Computed values

amorphous SiO2 with 4.1 OH per nm², reaction O-H* + Ru(EtCp)2 → O-Ru(EtCp)* + EtCpH (Ru(EtCp)2 = bis(ethylcyclopentadienyl)ruthenium) at a full inhibitor layer of (diethylamino)trimethylsilane (bound by SiMe3(NEt2) + H* → SiC3H9* + C4H11N; 2.8 per nm²), less one molecule per cell,, 1.45 nm² cell, gas at 10 Pa
functional: transition-state theory on ωB97M-V//r2SCAN+rVV10
remark: not checked against measurements; one patch of a glass that a learned potential made; the slab has a lower form; with estimated vibrations
Arrhenius activation energy of the reaction from the adsorbed state (250 °C): 2.66 eV
log10 of the rate constant of the reaction from the adsorbed state in s⁻¹ (250 °C): -14.5
log10 of the reverse rate constant in s⁻¹ (250 °C): 4.9
Arrhenius activation energy of desorption of the gaseous product (250 °C): 1.01 eV
log10 of the rate constant of desorption of the gaseous product in s⁻¹ (250 °C): 8.0
log10 of the reaction probability per collision (250 °C): -24.9

4H-silicon carbide, As_Si–V_Si center, 4H polytype, charge -1, spin 1, on the quasi-cubic site of Si and the quasi-cubic site of Si, about C1 symmetry, nucleus: As with 4 C at 1.82 to 1.95 Å, part of the defect, 4.88 Å from the atom with the most spin
functional: r2SCAN on HSE06 geometries
remark: the isotropic part lacks core polarization; in a test radical the isotropic part was over 25% off the all-electron value
isotropic ⁷⁵As hyperfine coupling a: -0.97 MHz
axial ⁷⁵As hyperfine coupling b (A∥ = a + 2b): 0.32 MHz